Simulation summary

amorphous-phase InGaZnO4, O atom (bonded to 2 Ga and 1 Zn at 1.79 to 1.96 Å), pristine structure from quench run 1
functional: HSE06 on r2SCAN geometries
remark: such values missed their lab check; a learned potential made the glass
C_Q(¹⁷O): 5.13 MHz

anatase TiO2:Ba,H (1 Ba replacing Ti, 2 interstitial H, 8-formula-unit cell), energetically most favorable arrangement found, no external stress, Cm space group, axes of the anatase parent cell with a ≤ b
functional: r2SCAN+rVV10
remark: not checked against measurements; includes local shifts around the defects
site-averaged Ti polar displacement δ_a: 0.000 Å
b component of the average Ti polar displacement: 0.034 Å
average c-axis polar displacement of titanium atoms: 0.038 Å
ionic polarization P_ion (nominal charges): 14.3 μC/cm²